Calculated properties

| Formula | Symmetry | System | observed | Method | Remark | EA [eV] |
|---|---|---|---|---|---|---|
| HfSnS4 | I41/a | (110) surface, 4.4 Å film | - | DFT (PBE) | - | 4.68 |
| (0001)-oriented β-Si3N4 surface | - | 4.4 Å film | Si3N4 (amorphous): electron affinity 2.1 eV | HSE06@PBE | - | 4.15 |
| Sn3SeS5 | R3 | sheet, 2 layers | - | DFT-LDA | doubtful | 5.55 |
| monoclinic HfO2 | P21/c | (010) surface, 5.2 Å film | HfO2 (phase not stated): electron affinity 2.7 eV | DFT (PBE) | - | 1.80 |
| HfTiAs2Br2 | Pm | sheet, 1 layer | - | PBE+D3(BJ) | doubtful | 3.78 |
| (0001)-oriented α-quartz SiO2 surface | P3_221 | 9.1 Å film | SiO2 (amorphous): electron affinity 0.9 eV (298 K) | DFT (PBEsol) | - | 4.69 |
| SnGe3 | R3m | (11-20) surface, 8.3 Å film, hydrogen-capped | - | DFT (PBEsol) | - | 3.72 |
| WMoS4 | C2/m | two-dimensional crystal, 2 layers | - | PBE0@PBE | - | 3.48 |